DFT results

| compound | space group | theory | net magnetization [μB/atom] |
|---|---|---|---|
| SrMn(SeO3)2 | P21/c | r2SCAN+U | 0.00 |